| formula | system | functional | remark | energetically favoured charge state with E_F at the top of the Si0.75Ge0.25 valence band [e] | stable charge state at the CBM of Si0.75Ge0.25 [e] |
|---|---|---|---|---|---|
| interstitial H near the interface of pseudomorphic Si0.75Ge0.25 on Si(001) | 4.1 Å into the Si0.75Ge0.25 from interface 1, bonded to 1 Ge + 1 Si at charge +1, bonded to 1 Si at charge -1 | HISS | one site in one model; shallow levels aren't counted | 1 | -1 |
| Si dangling bond (backed by one Ge, one O and one Si) with added O near the interface of HfO2/SiO2 on Si0.75Ge0.25(001) strained to Si | 0.6 Å into Si0.75Ge0.25 from interface 1 (top (001) face of Si0.75Ge0.25, in contact with SiO2) | TASK | one site in one model; shallow levels aren't counted; a lower structure may be missing; the passivant also bonds to other atoms; the defect moves or rebonds away from this site | 1 | -1 |